First-principles data

formula  system  theory  remark  diffusion barrier (highest point on the lowest-barrier path through the glass, relative to the lowest-energy site) [eV]
amorphous LaAlO3  one H2 molecule, at one cell's bottleneck, in a ring of 2 Al, 2 La and 4 O atoms, centred 1.13 Å from the nearest atom of the undisturbed glass, closest contact H to O 1.87 Å  rev-vdW-DF2 on r2SCAN+rVV10 geometries  not checked against measurements; a learned potential made the glass; bonds of the glass change; for the intact gas, which may also react with the glass; a lower site may be missing  1.16